Calculated properties

tetragonal CoIn6 (space group P4/mmm, #123), Zn substitutional on In (Zn_{In}) (site 1 of 3), 1 in 24 by HSE06 (remark: doubtful: it includes the strain energy of another functional's geometry) => energy of substitution 0.1 eV
cubic Ti4Ni7Ge6 (space group Im-3m, #229) by r2SCAN => DOS near E_F (about ±0.4 eV) 0.871 states/eV per atom
tetragonal ordered AlP0.25As0.75 (space group I-42m, #121), neutral Al on the As site (Al_{As}) (site 2 of 2), 64-atom cell, from the pure elements by PET-OMat-S+D3(BJ) (machine-learned potential) => defect formation enthalpy ΔH_f 3.7 eV
cubic Au4Sn3 (space group I-43d, #220) by r2SCAN => cell length a 8.435 angstrom
ZrPtGa2 (space group Pnma), (001) surface, 14.8 Å film by HSE06 => calculated band-gap energy 0.0 eV
monoclinic Hg3STe2 (space group C2, #5), Se substitutional on S (Se_{S}), 25% Se by HSE06 => calculated max. energy gap near E_F 1.568 eV, calculated electronic gap between occupied and empty levels 1.568 eV
tetragonal Ca2TiRh4As3 (space group P-4m2, #115), Sb substitutional on As (Sb_{As}) (4-fold site), 1 in 9 by PBEsol => DOS near E_F (about ±0.4 eV) 0.605 states/eV per atom
monoclinic PdNb2Se6 (space group C2/m, #12), neutral Pd on the Se site (Pd_{Se}) (site 1 of 3), 45-atom cell by TM => DOS near E_F (about ±0.4 eV) 0.248 states/eV per atom
Cu2ZnSnS3Se (space group P1) by HSE06 => calculated max. energy gap near E_F 1.285 eV, calculated electronic gap between occupied and empty levels 1.285 eV
Ca3MgPd8 (space group R3m), Cd substituting for Ca (next to 3 Ca, 1 Mg and 12 Pd), 1 in 12 by r2SCAN (remark: doubtful) => DOS near E_F (about ±0.4 eV) 0.552 states/eV per atom
(100)-oriented tetragonal Ti2Mo2N3 surface (space group I4/mmm, #139), 4.2 Å film by HSE06 (remark: doubtful: it includes the strain energy of another functional's geometry) => surface energy γ 1.8 J m-2
trigonal Zr6RuBi2 (space group P31m, #157), Nb substitutional on Zr (Nb_{Zr}) (14-fold site), 1 in 18 by r2SCAN => DOS near E_F (about ±0.4 eV) 0.825 states/eV per atom
triclinic LiNiSO4F (space group P-1, #2), neutral O self-interstitial (O_{i}), 32-atom cell, from the pure elements by r2SCAN => defect formation enthalpy ΔH_f 2.6 eV
(100)-oriented monoclinic Ag2Al2SSe3 surface (space group C2, #5), 5.4 Å film by rVV10 (remark: doubtful: it includes the strain energy of another functional's geometry) => surface energy γ 0.9 J m-2
tetragonal Y2HfIr3 (space group P4/mmm, #123) by r2SCAN => DOS near E_F (about ±0.4 eV) 0.473 states/eV per atom
cubic Rb2PdH6 (space group Fm-3m, #225), Cs substitutional on Rb (Cs_{Rb}), 1 in 8 by DSH => calculated max. energy gap near E_F 6.141 eV, calculated electronic gap between occupied and empty levels 6.141 eV
γ-TiAl (space group P4/mmm), Sn substituting for Ti, 1 in 16 by r²SCAN+SOC => DOS near E_F (about ±0.4 eV) 0.743 states/eV per atom
rhombohedral Rb2ScInBr6 (space group R-3, #148), neutral Rb vacancy (V_{Rb}), 30-atom cell, from the pure elements by PBEsol => defect formation enthalpy ΔH_f 3.7 eV
(11-20)-oriented rhombohedral SrCaNF surface (space group R3m, #160), 9.0 Å film by r²SCAN-L (remark: doubtful: it includes the strain energy of another functional's geometry) => surface energy γ 1.1 J m-2
hexagonal ScZrPd4Ga2 (space group P-6m2, #187), Pt substitutional on Pd (Pt_{Pd}) (next to 3 Ga, 4 Pd, 3 Sc and 1 Zr), 1 in 16 by mBEEF (remark: doubtful: it includes the strain energy of another functional's geometry) => energy of substitution -0.5 eV
Ca2Rh4InGa3 (space group P-4m2), neutral In-on-Rh antisite (site 1 of 3), 30-atom cell, from the pure elements by PET-OMAD-S (machine-learned potential) => defect formation enthalpy ΔH_f 1.4 eV
Ba2MgAl7 (space group P-4m2) by r2SCAN => cell length a 4.593 angstrom, cell parameter along the c axis 11.55 angstrom
In7GaP2As6 (space group Pmm2), neutral As vacancy (site 3 of 4), 32-atom cell by HSE06 => calculated max. energy gap near E_F 0.542 eV, calculated electronic gap between occupied and empty levels 0.000 eV
TaAsTe (space group Immm), (100) surface, 3.6 Å film by r2SCAN => mean nearest-neighbour distance 2.573 angstrom, film thickness t from the outermost nuclear positions 3.116 angstrom, shortest interatomic distance 2.525 angstrom
FeCo4Al3 (space group P4/mmm), (110) surface, 10.0 Å film by r2SCAN => magnetization M 0.8 μB/atom
(11-20)-oriented hexagonal NbAuAl surface (space group P-6m2, #187), 13.1 Å film by LDA => DOS near E_F (about ±0.2 eV) 0.647 states/eV per atom
rock salt scandium monoselenide (space group Fm-3m, #225), B substitutional on Se (B_{Se}), 1 in 16 by PBEsol (remark: doubtful) => energy of substitution 1.5 eV
Ni2ZrGe2 (space group P4/nmm) by PET-OMat-S (machine-learned potential) => volume per atom 15 A^3/atom
Be2SnSiAs4 (space group I-4) by HSE06 => enthalpy of formation -0.3 eV/atom
monoclinic InRhF6 (space group C2/m, #12), freestanding sheet, 2 layers by rVV10 => electron band mass 1.62 mₑ
SrRuIrGa2 (space group I-4m2) by MS1 => DOS near E_F (about ±0.2 eV) 0.741 states/eV per atom
tetragonal NbW6Mo (space group P4/mmm, #123), neutral Mo on the Nb site (Mo_{Nb}), 32-atom cell, from the pure elements by HSE06 (remark: doubtful: it includes the strain energy of another functional's geometry) => defect formation enthalpy ΔH_f 0.4 eV